First-principles data

Within r2SCAN+rVV10, polar orthorhombic (Pca21) Hf<sub>0.25</sub>Zr<sub>0.75</sub>O<sub>2</sub> with Si on 6.25% of the cation sites (zero pressure, one Zr<sub>23</sub>Hf<sub>7</sub>Si<sub>2</sub>O<sub>64</sub> SQS) (remark: a more distorted form of the stress-free polar phase is lower) is found to have an effective coordination number of O of 3.1 and a mean bond length of O of 2.087 Å.
gallium antimonide (GaSb) [#216] ((110) equi-biaxial tensile straining with free Poisson relaxation perpendicular to the plane) was studied in r²SCAN, where its volume change (at 12% biaxial strain) equals 20.7 %, its volume change (at 14% biaxial strain) equals 24.3 %, its volume change (at 16% biaxial strain) equals 27.8 % and its volume change (at 18% biaxial strain) equals 31.1 %.
Within CCSD(T) with measured sublimation enthalpies, the reaction MoCp2Cl2(g) + 5/4 HCOOH(g) → Mo(s) + 7/4 CpH(g) + 5/2 CO(g) + 2 HCl(g) is found to have a reaction enthalpy at 298 K of 2.42 eV.
the reaction Al(N(CH3)2)2Cl* → Al(N(CH3)2)Cl* + N(CH3)2* on Al-terminated D023-ZrAl3(110) was studied in RPBE//rev-vdW-DF2, where its activation barrier from the adsorbed reactant equals 0.62 eV and its energy of the transition state relative to the gas-phase reactant equals -0.88 eV.
Within r2SCAN+rVV10, Hf(NEtMe)4 adsorbed on hydroxylated wurtzite ZnO(0001), with 5.6 bridging OH per nm² (coverage 0.69 per nm², intact) (remark: not checked against measurements; the slab has an unscreened polarization field; a bond of the surface opens) is found to have an adsorption energy (negative if bound) of -2.87 eV.
Within rev-vdW-DF2, H transfer to the surface (NH<sub>3</sub>* → NH<sub>2</sub>* + H*) on the Si-terminated NbSi<sub>2</sub>(10-12) slab with a preadsorbed N layer of 5.9 atoms nm⁻² (slab cell with a surface area of 1.53 nm²) (remark: the layer has a lower arrangement that the search missed; the surface itself rearranges; counts from the reactant's rearranged layer; the top may be too high, as its layer is in a higher form than the reactant's) is found to have a N-H distance in the transition state (breaking bond) of 1.48 Å, a magnitude of the transition state's imaginary frequency (rigid slab) of 1342 cm-1, a net Bader charge on the adsorbate in the transition state of -0.54 e and a zero-point correction to the forward barrier of -0.20 eV.
Within binary-encounter-Bethe (BEB) theory on G0W0 levels//ωB97X-D3(BJ), gaseous Rh(OMe)2 (name: dimethoxorhodium) (remark: not checked against measurements) is found to have a total electron-impact ionization cross section at 10 eV of 0.240 Å², a total electron-impact ionization cross section at 12 eV of 1.18 Å², a total electron-impact ionization cross section at 15 eV of 2.86 Å², a total electron-impact ionization cross section at 20 eV of 6.07 Å², a total electron-impact ionization cross section at 30 eV of 10.8 Å² and a total electron-impact ionization cross section at 50 eV of 14.9 Å².
the 180° ferroelectric domain wall parallel to (100) in the polar orthorhombic (Pca2_1) phase of ZrO<sub>2</sub> (tetragonal displacement pattern conserved, zero shift between polar layers, (ε<sub>a</sub>, ε<sub>b</sub>) = (-3%, 0%) perpendicular to P) was studied in LDA on r2SCAN+rVV10 geometries (remark: not checked against measurements), where its wall energy equals 172.6 mJ/m² and its barrier for the whole wall to move one step (with oxygen staying in its cation tetrahedron) equals 38.4 mJ/m².
outward S diffusion at the (100) surface of ferromagnetic Ni (1.8 S nm⁻², emergence from the most stable subsurface site (2.15–4.3 Å deep) to the most stable surface site) was studied in r2SCAN+rVV10 on rescaled rev-vdW-DF2 geometries (remark: not checked against measurements; a host atom moved far off its site; the saddle leads to a state with a displaced host atom), where its overall barrier (without zero-point energy) equals 0.00 eV.
A substitutional aluminum dopant complexed with a substitutional sulfur dopant in germanium-I (at the measured lattice, charge 0, spin 1/2, about C3v symmetry, nucleus: S with 1 Al at 2.41 Å and 3 Ge at 2.51 to 2.52 Å, part of the defect, 2.51 Å from the atom with the most spin) was studied in HSE06 (remark: the cell is far too small for this state; sensitive to the k-mesh; the isotropic part lacks core polarization), where its principal ³³S hyperfine value (smallest in size) equals 268 MHz, its principal ³³S hyperfine value (middle in size) equals 268 MHz and its principal ³³S hyperfine value (largest in size) equals 283 MHz.
Within r²SCAN, an H atom (neighbours Ga at 1.61 Å (which has 3 O), Ga at 1.83 Å (4 O); nearest O at 2.50 and 2.50 Å) at an O vacancy holding two H (charge +2; as one H on metal and a hydroxyl; the missing O was bonded to 2 In and 2 Ga; nearest metals Ga at 1.8 Å, Ga at 1.9 Å, In at 2.7 Å, In at 3.2 Å and Ga at 3.5 Å) in amorphous oxide of In and Ga in the atomic ratio 2:1 (remark: such values missed their lab check, which had only other elements; a learned potential made the glass; includes a lasting rearrangement of the glass) is found to have a quadrupole coupling C_Q of ²H of 0.079 MHz and a field-gradient asymmetry η of 0.34.
Within r²SCAN, the Zn-decorated (11-24)[1-100] symmetric tilt grain boundary in hcp Ru (Ru-site substitution, solute areal density 1.55 nm⁻²) is found to have a shortest Zn-Ru distance of 2.74 Å, a Bader charge of the Zn solute of 0.31 e and an expansion normal to the boundary, relative to the clean one of 0.01 Å.
CHOH adsorbed on Ir(111) already carrying 2.9 PF<sub>3</sub> adsorbates per square nanometre (slab cell with a surface area of 1.03 nm²) was studied in RPBE//rev-vdW-DF2 (remark: the same calculation in rev-vdW-DF2 missed its lab check on clean surfaces), where its formation energy (against CH4(g), H2O(g) and H2(g)) equals 1.61 eV and its change in adsorption energy from the clean surface (positive if weaker) equals 0.05 eV.
Within PBE0-D3(BJ)//ωB97X-D3(BJ), the gas-phase ion-pair formation e⁻ + ScCl2(OSiMe3) → ScCl2⁺ + OSiMe3⁻ + e⁻ (remark: not checked against measurements) is found to have a thermochemical threshold energy at 0 K of 10.04 eV.
The etch step (*O)Si(CH3)3 + HF(g) + H2O(g) → *OH + H2O(g) + SiF(CH3)3(g) (HF breaking the last Si-O back bond, with H2O as the proton's relay) on methyl-capped low-cristobalite SiO<sub>2</sub>(101) with 2.4 trimethylsiloxyl groups and 2.4 OH per nm² (1.63 nm² slab cell) was studied in transition-state theory on r2SCAN+rVV10 (remark: this method missed its lab check on barriers), where its log10 of the rate constant of crossing the barrier in s⁻¹ (from the adsorbed state, 25 °C) equals -16.0, its log10 of the rate constant of crossing the barrier in s⁻¹ (from the adsorbed state, 250 °C) equals -4.1 and its log10 of the rate constant of crossing the barrier in s⁻¹ (from the adsorbed state, 600 °C) equals 2.2.
A Ga atom (bonded to 5 O at 1.88 to 1.97 Å) in amorphous oxide of In and Ga in the atomic ratio 1:5 (pristine, quenched model 7) was studied in HSE06 on r2SCAN geometries (remark: such values missed their lab check; a learned potential made the glass), where its quadrupole coupling C_Q of ⁷¹Ga equals 19.9 MHz.
The removal of one surface atom as SrBr2(g) on SrO-terminated, hydroxylated and reconstructed tetragonal SrTiO<sub>3</sub>(001) surface with two-Sr-bridging OH and lattice OH, after exchanging 3.3 OH per nm² for Br (1.21 nm² slab cell) was studied in r2SCAN+rVV10 (remark: not checked against measurements; an upper bound), where its removal energy (at the easiest site found, with any ligands taken from the surface) equals 4.33 eV.
Within PBEsol on HSE06 geometries, Si on As's site next to Zn on Ga's site in zinc-blende GaAs [F-43m] (charge -1, spin 1/2, about C3v symmetry, nucleus: Zn with 3 As at 2.43 Å and 1 Si at 2.55 Å, part of the defect, 2.55 Å from the atom with the most spin) (remark: the isotropic part lacks core polarization) is found to have an isotropic ⁶⁷Zn hyperfine coupling a of 7.80 MHz and an axial ⁶⁷Zn hyperfine coupling b (A∥ = a + 2b) of 8.07 MHz.
Tin substituting for hafnium complexed with tungsten substituting for hafnium in monoclinic hafnia [#14] (charge -2, spin 1, about C1 symmetry, nucleus: Hf with 7 O at 2.06 to 2.26 Å, 3.39 Å from the atom with the most spin) was studied in HSE06 (remark: hardly checked against measurements for such a metal; the isotropic part lacks core polarization), where its principal ¹⁷⁷Hf hyperfine value (smallest in size) equals 6.39 MHz, its principal ¹⁷⁷Hf hyperfine value (middle in size) equals 6.86 MHz and its principal ¹⁷⁷Hf hyperfine value (largest in size) equals 7.22 MHz.
An In atom (bonded to 5 O at 2.11 to 2.18 Å) in amorphous In-Ga oxide (In:Ga = 1:2) (defect-free, quenched sample 8) was studied in HSE06 on r2SCAN geometries (remark: such values missed their lab check, which had only other elements; a learned potential made the glass), where its quadrupole coupling C_Q of ¹¹⁵In equals 274 MHz.
Within HISS, magnesium substituting for gallium complexed with a vacancy on the gallium sublattice in wurtzite gallium(III) nitride (N↑ − N↓ equivalent to 3 μB at q = -1 and 2 μB at q = -2) (remark: the spin is unsure; the pair isn't bound at some charges; this method missed its lab check) is found to have a transition level above valence band (-1/-2) of 2.10 eV and a transition level below conduction band (-1/-2) of 1.96 eV.
Al vacancy close to the Al<sub>0.25</sub>Ga<sub>0.75</sub>N(0001)/Al<sub>2</sub>O<sub>3</sub> interface (4.1 Å into the Al<sub>0.25</sub>Ga<sub>0.75</sub>N from interface 2 (N-face (000-1) Al<sub>0.25</sub>Ga<sub>0.75</sub>N against Al<sub>2</sub>O<sub>3</sub>), site bonded to 4 N) was studied in HSE06 (remark: one site in one model; shallow levels aren't counted; the defect moves or rebonds away from this site), where its stable charge with the Fermi level at the VBM of Al0.25Ga0.75N equals 4 e and its stable charge with the Fermi level at the CBM of Al0.25Ga0.75N equals -3 e.
Within r2SCAN+rVV10, the reaction N-H* + B(OiPr)3 → N-B(OiPr)2* + iPrOH (first ligand exchange) on β-Si<sub>3</sub>N<sub>4</sub>(0001) with respective NH<sub>2</sub> and NH surface densities of 6.0 and 6.0 nm⁻² (A<sub>cell</sub> = 1.50 nm²) is found to have a zero-point correction to the activation barrier (from the adsorbed state) of -0.12 eV, a zero-point correction to the transition-state energy (relative to the separated reactants) of -0.12 eV, a zero-point correction to the adsorption energy before reaction of 0.01 eV and a zero-point correction to the reaction energy (from the separated reactants to the separated products) of 0.00 eV.
one N atom on a free-standing graphene sheet bearing a Stone–Wales defect was studied in r2SCAN+rVV10 (remark: r2SCAN+rVV10 missed the one such barrier measured; bonds of the sheet break open; a trap on the path costs more to leave; only between two bound sites, not for getting free; leaving the opening costs more), where its barrier to pass through the sheet from where it lands equals 1.35 eV.